First-principles data

Crystal  Symmetry  Method  net spin moment [μB per atom]
RhCoSrO₆  P1, no. 1  r2SCAN+U  0.00